Calculated properties

* AbC AcB structure of the antiparallel (AP) bilayer with CdCl$_2$ above ZrSe$_2$, sites lettered from the bottom, anions in capitals, strained to a common lattice: r²SCAN+rVV10 (remark: not checked against measurements) interlayer separation measured between the facing planes of atoms 3.077 angstrom, dipole potential step (upper vacuum relative to lower vacuum) 53.8 mV, ω$_{shear}$ (rigid layers) 16.1 cm^-1, interlayer breathing mode of rigid layers 31.6 cm^-1, electron transfer from the bottom layer to the top layer -1.40 ×10¹² cm⁻²
* β-gallium(III) oxide (C2/m), $\mathrm{Ca_{Ga}}$-$\mathrm{F_{O}}$ complex, in its lowest form at each charge: HSE06 (remark: the supercell may bias an open shell's anisotropy; it may have changed its form; not checked against measurements) ε(+1/0) − E$_{VBM}$ at -2% biaxial (001) strain 0.465 eV
* aqueous conversion of [Cd(C2H7O7P2)(H2O)4]⁺ (octahedral, singlet, ligand bound by 1 alcohol OH and 1 phosphoryl O, protonated at coordinated alcohol O and phosphoryl O ×3) to [Cd(C2H7O7P2)(H2O)5]⁺ (octahedral, singlet, ligand bound by 1 phosphoryl O, protonated at alcohol O and phosphoryl O ×3), balanced by liquid water; ligand, in any protonation state: 1-hydroxyethane-1,1-diphosphonate: ωB97M-V/SMD//B3LYP-D4 with 12 explicit outer waters and a learned potential's vibrations (remark: not checked against measurements; unsure by about 10 kJ/mol) standard Gibbs energy difference (products − reactants) at 25 °C 4.0 kJ mol⁻¹
* a-InGaZnO (In:Ga:Zn = 2:1:3), O atom (bonded to 1 In and 2 Ga at 1.88 to 2.17 Å), defect-free, quenched sample 6: HSE06 on r²SCAN geometries (remark: such values missed their lab check; a learned potential made the glass) ¹⁷O quadrupolar coupling constant C_Q 5.02 MHz
* a-InGaZnO (In:Ga:Zn = 1:2:1), O atom (bonded to 2 In and 1 Ga at 1.81 to 2.12 Å), defect-free, quenched sample 7: r2SCAN (remark: such values missed their lab check; a learned potential made the glass) ¹⁷O quadrupolar coupling constant C_Q 5.16 MHz, EFG asymmetry parameter η 0.46
* a-In-Zn-O (cation ratio In:Zn = 1:2), In atom (bonded to 6 O; 3.61 Å from the defect) at an O vacancy holding one H (charge -1; as H on metal; the missing O was bonded to 4 Zn; nearest metals Zn at 1.7 Å, Zn at 1.7 Å, Zn at 1.9 Å, Zn at 2.3 Å and Zn at 3.2 Å): r2SCAN (remark: not checked against measurements; a learned potential made the glass; it may ionize in a larger cell; metals trap two of the electrons, and in HSE06 such forms are almost never as stable as charge +1; without the cell's charged background, about 0.2 eV higher per unit of positive charge; with the core hole its sign may differ) initial-state In 1s core-level shift (CLS) from the mean In binding energy in the defect-free film 0.00 eV, In 1s binding energy shift in the initial-state approximation, relative to the same atom without the defect 0.18 eV
* O diffusion into the W(110) surface, the most weakly bound atom of an adsorbed layer of 10.5 O atoms/nm² (6 per cell), with the others left on the surface, from its most stable site on the surface to that up to 2.15 Å deep: RPBE + harmonic transition-state theory on rescaled rev-vdW-DF2 geometries and vibrations (remark: not checked against measurements; rough, as the saddle is mainly a motion of other atoms; the saddle leads to a state with another adatom moved) log₁₀ rate constant (s⁻¹) at 200 °C -28.3, log₁₀ rate constant (s⁻¹) at 300 °C -21.0, log₁₀ rate constant (s⁻¹) at 400 °C -16.0
* bilayer of GaSe-type Ga2SSe (Se-Ga-Ga-S from the bottom) on GaSe midway between AbbA BccB and AbbA CaaC stacking, sites lettered from the bottom, anions in capitals, strained to a common lattice: r²SCAN+rVV10 (remark: not checked against measurements) relative energy with respect to AbbA BccB stacking 12.74 meV per unit cell, interlayer separation measured between the facing planes of atoms 3.435 angstrom, dipole potential step (upper vacuum relative to lower vacuum) -221.1 mV
* the reaction SiH3Cl* → SiH3* + Cl* on Co/Si-terminated CoSi(100) precovered with 1.9 (EtCp) per nm², 1.56 nm² cell: RPBE//rev-vdW-DF2 (remark: not checked against measurements; it may split as it lands) ΔE of reaction with adsorbates at infinite separation -0.17 eV
* gas-phase dissociative ionization e⁻ + Te(OiPr)2 → Te(OiPr) + OiPr⁺ (rearranged) + 2 e⁻: PBE0-D3(BJ)//ωB97X-D3(BJ) (remark: not checked against measurements) reaction threshold energy from thermochemistry at 0 K 7.97 eV
* gallium antimonide (F$\bar{4}$3m), zinc interstitial at the Sb-core 30-degree Shockley partial, Burgers vector 1/6⟨112⟩, line along ⟨110⟩, glide plane (111), core structure: glide set, with its core atoms paired along the line, one defect per 17.3 Å of line: dielectric-dependent r²SCAN hybrid on r²SCAN geometries (remark: the same calculation in r2SCAN missed its lab check in Si; an electronic state is unsure) defect–dislocation interaction energy at defect charge q = 0, with attraction counted as positive 1.16 eV
* transition state of the gas-phase reaction MoH2Cp2 + Si(OCH3)(OSiH3)3 → MoH(OSi(OSiH3)3)Cp2 + CH4, singlet path, step 1 of 2; second reactant: a molecular model of a methoxy group; surface modeled: silica: ωB97X-D3(BJ) scissile Mo–H bond distance 1.78 angstrom, bond order (Mayer) of the Mo–H bond broken on going from reactants to products 0.53, scissile C–O bond distance 2.00 angstrom, bond order (Mayer) of the C–O bond broken on going from reactants to products 0.36, Mo–O separation for the bond created by the reaction 3.53 angstrom, Mayer bond index of the Mo-O bond that the reaction creates 0.09